First-principles data

When In<sub>3</sub>Bi<sub>3</sub>Se<sub>7</sub>S (R3m, No. 160) is calculated with DFT-LDA (remark: doubtful: it includes the strain energy of another functional's geometry), the mixing enthalpy with respect to R-3m In<sub>3</sub>Bi<sub>3</sub>Se<sub>8</sub> and R-3m In<sub>3</sub>Bi<sub>3</sub>S<sub>8</sub> is 1.562 meV/atom.